According to HSE06 + one-dimensional multiphonon theory, chromium at the aluminum position (Cr_Al) in AlN (M_tot = 2 μ_B at q = +1, M_tot = 3 μ_B at q = 0) (remark: the carrier changes its orbital on the way; other routes probably dominate; such values missed their lab check badly, and real capture can be far faster) has a direct multiphonon-emission cross section for valence-band hole capture at room temperature, q = 0 of 1.7e-23 cm², a direct multiphonon-emission cross section for valence-band hole capture at 150 K, q = 0 of 1.3e-23 cm², a direct multiphonon-emission cross section for valence-band hole capture at 450 K, q = 0 of 4.1e-23 cm², a nonradiative hole capture coefficient at room temperature, direct multiphonon emission, for a centre initially in charge state 0 of 1.6e-16 cm³/s and a thermal activation energy of σ_p near 300 K, hole capture by the defect in charge state 0 of 0.04 eV.
At the r2SCAN + one-dimensional multiphonon theory with HSE06 coupling level, phosphorus at the oxygen position (P_O) in beta-Ga2O3 [C2/m] (4-fold Ga-coordinated O site, mean distance 2.01 Å, total magnetic moment 0 μB for q = +5 and 1 μB for q = +4) (remark: it has rearranged away from the named sites; the same atoms are lower as another defect; one charge is never the lowest (negative U); an unsure charge correction; from an extrapolated curve; near or past the s-wave limit, so it only shows fast capture; such values missed their lab check badly, and real capture can be far faster) shows a direct multiphonon-emission cross section for conduction-band electron capture at room temperature, q = +5 of 5.4e-14 cm².
According to r2SCAN + one-dimensional multiphonon theory with HSE06 coupling, a vacancy on the oxygen sublattice complexed with carbon at the aluminum position (V_O–C_Al) in α-Al2O3 (M_tot = 0 μ_B at q = +3, M_tot = 1 μ_B at q = +2, metastable state at q = +2) (remark: it has rearranged away from the named sites; one charge is never the lowest (negative U); an unsure charge correction; the repulsion is overstated; such values missed their lab check badly, and real capture can be far faster) has a direct multiphonon-emission cross section for valence-band hole capture at room temperature, q = +2 of 6.6e-24 cm².
According to HISS + one-dimensional multiphonon theory with HSE06 coupling, selenium at a substitutional site complexed with nitrogen at a substitutional site (Se_Si–N_Si) in Si (M_tot = 0 μ_B at q = +1, M_tot = 1 μ_B at q = 0) (remark: depends on the cell's size; other routes probably dominate; such values missed their lab check badly, and real capture can be far faster) has a direct multiphonon-emission cross section for conduction-band electron capture at room temperature, q = +1 of 1.8e-14 cm².
At the DD-r2SCAN + one-dimensional multiphonon theory with HSE06 coupling level, O on C's site next to Sc on Si's site in 4H-SiC [P63mc] (on the hexagonal site of C and the quasi-cubic site of Si, net spin 0 μB at charge +1 and 1 μB at charge 0) (remark: the carrier changes its orbital on the way; such values missed their lab check badly, and real capture can be far faster) shows a direct multiphonon-emission cross section for valence-band hole capture at room temperature, q = 0 of 2.5e-22 cm².
According to r2SCAN + one-dimensional multiphonon theory with HSE06 coupling, a vacancy on the hafnium sublattice (V_Hf) in HfZrO4 [Pc] (M_tot = 1 μ_B at q = -3, M_tot = 0 μ_B at q = -4) (remark: one charge is never the lowest (negative U); the carrier changes its orbital on the way; the host also self-traps holes; from an extrapolated curve; near or past the s-wave limit, so it only shows fast capture; such values missed their lab check badly, and real capture can be far faster) has a direct multiphonon-emission cross section for valence-band hole capture at room temperature, q = -4 of 4.2e-14 cm².
According to DD-r2SCAN + one-dimensional multiphonon theory with HSE06 coupling, an interstitial hydrogen atom complexed with an interstitial fluorine atom (H_i–F_i) in cubic In2O3 (M_tot = 1 μ_B at q = +1, M_tot = 0 μ_B at q = 0) (remark: other routes probably dominate; such values missed their lab check badly, and real capture can be far faster) has a direct multiphonon-emission cross section for conduction-band electron capture at room temperature, q = +1 of 1.4e-20 cm².
According to HSE06 + one-dimensional multiphonon theory, Mg on Ga's site next to a vacancy of Ga in wurtzite GaN [P63mc] (net spin 2 μB at charge +2 and 1 μB at charge +1) (remark: the same atoms are lower as another defect; the carrier changes its orbital on the way; from an extrapolated curve; such values missed their lab check badly, and real capture can be far faster) has a direct multiphonon-emission cross section for valence-band hole capture at room temperature, q = +1 of 3.1e-18 cm², a direct multiphonon-emission cross section for valence-band hole capture at 150 K, q = +1 of 7e-19 cm², a direct multiphonon-emission cross section for valence-band hole capture at 450 K, q = +1 of 5.6e-18 cm², a nonradiative hole capture coefficient at room temperature, direct multiphonon emission, for a centre initially in charge state +1 of 3.1e-11 cm³/s and a thermal activation energy of σ_p near 300 K, hole capture by the defect in charge state +1 of 0.04 eV.
According to DD-r2SCAN + one-dimensional multiphonon theory with HSE06 coupling, tungsten at the hafnium position complexed with silicon at the hafnium position (W_Hf–Si_Hf) in monoclinic HfO2 (M_tot = 2 μ_B at q = 0, M_tot = 1 μ_B at q = -1, metastable state at q = -1) (remark: from an extrapolated curve; near or past the s-wave limit, so it only shows fast capture; such values missed their lab check badly, and real capture can be far faster) has a direct multiphonon-emission cross section for conduction-band electron capture at room temperature, q = 0 of 1.3e-13 cm².
At the HSE06 + one-dimensional multiphonon theory level, phosphorus at the oxygen position (P_O) in ZnO (M_tot = 0 μ_B at q = +1, M_tot = 1 μ_B at q = 0) (remark: one charge is never the lowest (negative U); a lower electronic state was found; one vibration describes it poorly; other routes probably dominate; such values missed their lab check badly, and real capture can be far faster) shows a direct multiphonon-emission cross section for conduction-band electron capture at room temperature, q = +1 of 4.5e-23 cm², a direct multiphonon-emission cross section for conduction-band electron capture at 450 K, q = +1 of 5.7e-21 cm², a C_n (300 K, direct multiphonon capture, defect charge q = +1 before capture) of 1e-15 cm³/s and a thermal activation energy of σ_n near 300 K, electron capture at q = +1 of 0.38 eV.
According to HSE06 + one-dimensional multiphonon theory, Si on Ga's site next to Zn on Ga's site in InGaZnO4 [P2/m] (with its cations ordered, net spin 1 μB at charge +1 and 0 μB at charge 0) (remark: from an extrapolated curve; such values missed their lab check badly, and real capture can be far faster) has a direct multiphonon-emission cross section for valence-band hole capture at room temperature, q = 0 of 1.8e-15 cm², a direct multiphonon-emission cross section for valence-band hole capture at 150 K, q = 0 of 1.6e-15 cm², a direct multiphonon-emission cross section for valence-band hole capture at 450 K, q = 0 of 2e-15 cm², a nonradiative hole capture coefficient at room temperature, direct multiphonon emission, for a centre initially in charge state 0 of 1.5e-08 cm³/s and a thermal activation energy of σ_p near 300 K, hole capture by the defect in charge state 0 of 0.01 eV.
At the r2SCAN + one-dimensional multiphonon theory with HSE06 coupling level, technetium at the zirconium position (Tc_Zr) in m-ZrO2 (M_tot = 2 μ_B at q = +1, M_tot = 3 μ_B at q = 0) (remark: other routes probably dominate; such values missed their lab check badly, and real capture can be far faster) shows a direct multiphonon-emission cross section for conduction-band electron capture at room temperature, q = +1 of 1e-17 cm².